| Crystal | Symmetry | System | Theory | Remark | Result |
|---|---|---|---|---|---|
| free-standing rutile (P42/mnm) TiO2(110) slab with 6 cation layers | - | 2×1 supercell, non-passivated, 1 La_Ti and 1 F_O in each 38 Å² cell, dopants placed in the interior (middle) layers | r²SCAN on r²SCAN+rVV10 geometries | not checked against measurements | solution energy (taking up hexagonal La2O3 and HF and giving off rutile TiO2 and H2O) 1.126 eV per La; magnitude of the change on doping in the vacuum-level step 1.57 eV |
| platinum dialuminide | No. 225 | cubic fluorite, shear plane (111), shear direction [11-2], all other σ_ij = 0 | r²SCAN | past the first instability in r2SCAN | shortest Al-Al distance (among the unstrained crystal's neighbours, at the highest stress) 2.57 Å; longest Al-Al distance (among the unstrained crystal's neighbours, at the highest stress) 3.74 Å; shortest Pt-Al distance (among the unstrained crystal's neighbours, at the highest stress) 2.55 Å; longest Pt-Al distance (among the unstrained crystal's neighbours, at the highest stress) 2.73 Å |
| non-crystalline In-Zn oxide of metal composition In:Zn = 2:1 | - | O atom (bonded to 4 In; 2.46 Å from the defect) at an O vacancy with one H 3.8 Å away (charge -1; as H on metal; the missing O was bonded to 3 In and 1 Zn; the metals nearest to the vacant site are Zn at 1.8 Å, In at 1.8 Å, In at 2.2 Å, Zn at 2.9 Å and In at 3.2 Å) | LAK on r²SCAN geometries | such values missed their lab check; a learned potential made the glass; it may ionize in a larger cell; metals trap two of the electrons, and in HSE06 such forms are almost never as stable as charge +1 | quadrupole coupling C_Q of ¹⁷O 2.67 MHz |
| tantalum mononitride | No. 187 | freestanding (0001) thin film (t = 3.03 nm), 21 atomic planes, top and bottom surfaces terminated by tantalum | PBEsol on rescaled r²SCAN geometries | functionals differ widely on its moments | largest atomic magnetic moment 0.00 μB |
| InMe3 adsorbed on AlN(10-10), with one OH on each top Al and one H on each top N | - | molecular adsorption, coverage 1.08 nm⁻² | ωB97M-V//r²SCAN+rVV10 | not checked against measurements; the surface is metastable, as it has a lower form | adsorption energy (negative if bound) -0.98 eV |
| amorphous In-Ga oxide (In:Ga = 3:1) | - | In atom (bonded to 6 O; 2.65 Å from the defect) at interstitial H (charge -1; as a hydroxyl; nearest metals In at 2.3 Å, In at 2.4 Å, In at 2.7 Å, In at 2.9 Å and In at 2.9 Å) | r²SCAN | not checked against measurements; a learned potential made the glass; metals trap two of the electrons, and in HSE06 such forms are almost never as stable as charge +1; without the cell's charged background, about 0.2 eV higher per unit of positive charge; with the core hole its sign may differ | initial-state In 1s binding-energy shift (relative to its element's mean in the defect-free film) -0.03 eV; initial-state In 1s binding-energy shift (relative to the same atom without the defect) -0.01 eV |
| bare Si(111), with adatoms and rest atoms (2×2) | - | C atom (bonded to 2 C and O) of intact adsorbed acetylacetone (enol), surface coverage 0.65 nm⁻² | r²SCAN ΔSCF on r²SCAN+rVV10 geometries | not checked against measurements; the real surface's full reconstruction is left out; at best metastable, as a reacted form is lower | initial-state part of the C 1s shift (relative to C bonded to O and 2 C in gaseous Hacac, 1.31, 1.38 and 1.49 Å from its heavy neighbours) -0.03 eV |
| (101)-oriented alpha-cristobalite SiO2 with a silanol number of 4.9 OH/nm2 (all single silanols) | - | reaction O-SnCl3* + H2O → O-SnCl2(OH)* + HCl (co-reactant's ligand exchange; following O-H* + SnCl4 → O-SnCl3* + HCl; the grafted Sn is bonded to one O of the surface), lateral cell size 1.63 nm² | transition-state theory on rev-vdW-DF2//r²SCAN+rVV10 | r2SCAN+rVV10 missed its lab check on barriers; the products lie above the transition state | log10 of the rate of crossing the barrier in s⁻¹ (from the gas at 1 Torr, per free site, 200 °C) 2.6; log10 of the rate of crossing the barrier in s⁻¹ (from the gas at 1 Torr, per free site, 300 °C) 2.4; log10 of the rate of crossing the barrier in s⁻¹ (from the gas at 1 Torr, per free site, 400 °C) 2.3; log10 of the rate constant of crossing the barrier in s⁻¹ (from the adsorbed state, 100 °C) 1.8; log10 of the rate constant of crossing the barrier in s⁻¹ (from the adsorbed state, 200 °C) 4.0; log10 of the rate constant of crossing the barrier in s⁻¹ (from the adsorbed state, 300 °C) 5.4 |
| zinc-blende gallium(III) arsenide | No. 216 | O-Si pair (O_As–Si_Ga), charge +1, spin 1/2, about C1 symmetry, nucleus: O with 1 Si at 1.62 Å and 1 Ga at 1.98 Å, part of the defect, 3.08 Å from the atom with the most spin | HSE | this charge is never the stable one | net p spin on the atom (in its PAW sphere) 0.021 electrons |
| the reaction Mo(CH2CHCH2)Cp(CO)2* → Mo(CH2CHCH2)(CO)2* + (Cp)* on Mo(321) precovered with 10.8 O per nm² | - | 1.67 nm² cell | optB88-vdW//rev-vdW-DF2 | the same calculation in rev-vdW-DF2 missed its lab check on clean surfaces' barriers; the barrier may be far too high, as the path may not begin at the reactant's lowest pose; the layer rearranges into a higher form than its reference, and a lower one may exist; the path may rise further; any barrier to entering the layer is left out; only an estimate, as no saddle converged | energy of the transition state relative to the gas-phase reactant 0.37 eV |
| the reaction Ir(hfac)(CO)2* → Ir(CO)2* + hfac* on Ir(111) precovered with 6.2 CH3 per nm² | - | 1.61 nm² cell, hfac: hexafluoroacetylacetonate | RPBE//rev-vdW-DF2 | the barrier may be too high, as the path starts above the reactants' lowest state; the reactant is unbound in this method, so this means little | activation barrier from the adsorbed reactant 3.28 eV |
| P-for-Ni substitution at the (111) twin boundary of MnP-structure NiSi | - | solute concentration per unit boundary area: 0.88 nm⁻² | PBEsol + Landauer transport | the same calculation in r2SCAN missed its lab check on pure metals' clean boundaries; may not be converged | specific resistance added to the clean boundary's -0.11 fΩ m²; specific resistance 1.36 fΩ m²; mean electron reflection probability 45.8 %; Landauer conductance per area 0.3370 ×10¹⁵ S/m² |